formula	symmetry	functional	calculated band gap [eV]
trigonal SrYZn2Si2	P-3m1	DFT-PBEsol	0.00